Simulation summary

[ωB97M-V//r²SCAN+rVV10] AlEt3 adsorbed on a free monolayer of h-BN, undissociated, 0.74 molecules/nm² (remark: not checked against measurements; counts from the monomer, though the vapour can be largely dimers): adsorption energy (negative if bound) = -0.83 eV